First-principles data

DFT-r2SCAN run on Sc2Zr7N10(11-1) surface (space group C2/m) finished: surface energy = 1.8 J/m²
DFT-r2SCAN run on WPd12(100) surface (space group Im-3) finished: surface energy = 1.8 J/m²
DFT-PBEsol run on Li2Zr3N4 (space group P3m1), (0001) surface finished: surface energy = 0.2 J/m²
r2SCAN+U run on Al3VO6(110) surface (space group P-1) finished: surface energy = 1.7 J/m²